{"formula": "Pr2Ni3Rh", "sg": "R-3m", "xc": "DFT-r2SCAN", "shear modulus of elasticity [GPa]": 36, "E [GPa]": 99}
{"formula": "ZnCaSi", "sg": "No. 194", "xc": "DFT-r2SCAN", "atomic volume [A^3/atom]": 21}
{"formula": "InSc₃S₆", "sg": "No. 146", "xc": "strained cells' stresses (r2SCAN)", "longitudinal elastic constant cl (input to AMSET) [GPa]": 130}
{"formula": "hexavanadium tridecaoxide", "sg": "No. 12", "xc": "DFT-r2SCAN", "ρ [g/cm³]": 3.95, "signed distance to the hull of all other phases (positive above) [meV per atom]": -11, "crystal binding energy relative to isolated atoms [eV atom⁻¹]": 6.01, "N(EF) [per eV per atom]": 0.23, "measured": "density = 3.91 g/cm³"}